Dy2Al3Ge4 (Cmce) by r²SCAN → colour CIELAB (L*) 83, colour CIELAB (a*) 0.00, colour CIELAB (b*) 1, colour CIELAB (C*) 1
Hf6C2N3 (P-31m) by r²SCAN → colour CIELAB (L*) 72, colour CIELAB (a*) 0.00, colour CIELAB (b*) 5, colour CIELAB (C*) 5
TiCd (P4/nmm) by r²SCAN → colour CIELAB (L*) 81, colour CIELAB (a*) -5, colour CIELAB (b*) 5, colour CIELAB (C*) 7
MgCuAu4Al2 (R-3m) by r²SCAN → colour CIELAB (L*) 86, colour CIELAB (a*) 1, colour CIELAB (b*) -4, colour CIELAB (C*) 4
YMg2In (P4/mmm) by r²SCAN → colour CIELAB (L*) 78, colour CIELAB (a*) -1, colour CIELAB (b*) -2, colour CIELAB (C*) 2
Sr2Au4InGe3 (P-4m2) by r²SCAN → colour CIELAB (L*) 76, colour CIELAB (a*) 1, colour CIELAB (b*) 3, colour CIELAB (C*) 3
MnZn3 (P63/mmc) by r²SCAN → colour CIELAB (L*) 76, colour CIELAB (a*) 4, colour CIELAB (b*) -4, colour CIELAB (C*) 6
Pd8P2Te (C2/m) by r²SCAN → colour CIELAB (L*) 76, colour CIELAB (a*) 5, colour CIELAB (b*) 4, colour CIELAB (C*) 6
La2Zn3Ga5 (P-4m2) by r²SCAN → colour CIELAB (L*) 83, colour CIELAB (a*) 1, colour CIELAB (b*) 2, colour CIELAB (C*) 2
Nb5V2Mo4 (C2/m) by r²SCAN → colour CIELAB (L*) 82, colour CIELAB (a*) -1, colour CIELAB (b*) 3, colour CIELAB (C*) 3
Nb3Rh2Pd (P4/mmm) by r²SCAN → colour CIELAB (L*) 84, colour CIELAB (a*) -3, colour CIELAB (b*) 6, colour CIELAB (C*) 6
Y3Ir2PtIn3 (P-62m) by r²SCAN → colour CIELAB (L*) 73, colour CIELAB (a*) -2, colour CIELAB (b*) -7, colour CIELAB (C*) 8
full-Heusler Co2TiSi by r²SCAN → colour CIELAB (L*) 74, colour CIELAB (a*) -1, colour CIELAB (b*) -9, colour CIELAB (C*) 9
Au6GaSn2 (C2/m) by r²SCAN → colour CIELAB (L*) 86, colour CIELAB (a*) 0.00, colour CIELAB (b*) 2, colour CIELAB (C*) 2
NaPt3O4 (Pm-3n) by r²SCAN → colour CIELAB (L*) 66, colour CIELAB (a*) -15, colour CIELAB (b*) 12, colour CIELAB (C*) 19
Hf5NbRh4 (P4/mmm) by r²SCAN → colour CIELAB (L*) 76, colour CIELAB (a*) 4, colour CIELAB (b*) 11, colour CIELAB (C*) 12
SrPb2PtO6 (P2_1/c) by r²SCAN → colour CIELAB (L*) 48, colour CIELAB (a*) -4, colour CIELAB (b*) -9, colour CIELAB (C*) 10
Cu3SnSe3S (Cm) by r²SCAN → colour CIELAB (L*) 54, colour CIELAB (a*) 2, colour CIELAB (b*) -1, colour CIELAB (C*) 2
ScZrRu (Cmcm) by r²SCAN → colour CIELAB (L*) 79, colour CIELAB (a*) 0.00, colour CIELAB (b*) 3, colour CIELAB (C*) 3
HgIn3F3 (P21/m) by r²SCAN+rVV10 → colour CIELAB (L*) 69, colour CIELAB (a*) 0.00, colour CIELAB (b*) -9, colour CIELAB (C*) 9
Sc2Pt3Sn (P-3m1) by r²SCAN → colour CIELAB (L*) 75, colour CIELAB (a*) 4, colour CIELAB (b*) 18, colour CIELAB (C*) 18
ScTiCoNi (F-43m) by r²SCAN → colour CIELAB (L*) 74, colour CIELAB (a*) 3, colour CIELAB (b*) 4, colour CIELAB (C*) 5
HfAu2Zn (Fm-3m) by r²SCAN → colour CIELAB (L*) 75, colour CIELAB (a*) -4, colour CIELAB (b*) 4, colour CIELAB (C*) 6
Co3PtAl4 (P4/mmm) by r²SCAN → colour CIELAB (L*) 72, colour CIELAB (a*) 3, colour CIELAB (b*) 3, colour CIELAB (C*) 4